the RPA on a reaction (on r2SCAN's orbitals) gives Ti2MoCu (space group #123) a RPA energy released on H2 uptake of 1.44 eV per molecule.
the RPA on a reaction (on r2SCAN's orbitals) predicts that Nb3Ga2 (space group P4/mbm) has a RPA energy released on H2 uptake of 0.11 eV per molecule.
the RPA on a reaction (on r2SCAN's orbitals) predicts that Sc2Ni2Sn (space group #65) (reaction: uptake_H2) has a RPA energy released on H2 uptake of 1.60 eV per molecule.